PBEsol+SOC run on Mn3CrTa2 (R-3m) finished: average DOS within approximately ±0.4 eV of the Fermi level = 1.250 states/eV per atom, largest single-site spin moment (m_max) = 0.847 μ_B, magnitude of the largest atomic orbital magnetic moment = 0.007 μ_B
rMS-RPBEl run on Cu4CdSrO6 (Pmm2), (001) biaxial strain, ε = +2.4% finished: average DOS within approximately ±0.4 eV of the Fermi level = 0.301 states/eV per atom
DFT (PBEsol) run on AgCuZnSiTe3Se (P1) finished: longitudinal wave speed cL in a polycrystal = 3.856 km/s, vt (polycrystal) = 1.945 km/s, Debye temperature derived from elastic moduli = 219.1 K
HSE06 hybrid DFT run on AlGaInYP4 (Pm) (remark: doubtful: it includes the strain energy of another functional's geometry) finished: E_f = -0.6 eV/atom
TM run on ZnNi2Au (I-4m2) finished: average DOS within approximately ±0.2 eV of the Fermi level = 1.063 states/eV per atom, average Fermi velocity = 2.383 10⁵ m/s
MACE-MPA-0 (machine-learned potential) run on Co5AlTa2 (C222), under uniaxial strain of +2.4% in the [100] direction, other dimensions fixed finished: E(ε) − E(0) = 6.785 meV/atom, applied uniaxial stress (σ > 0 for tension) = 6.950 GPa
r2SCAN meta-GGA run on PtNi5 (Cmmm) finished: net magnetic moment μ = 0.7 μB per atom
DFT (PBEsol) run on AlGa2BP4 (R3m) (remark: doubtful) finished: κph ∥ c at room temperature = 15.13 W m-1 K-1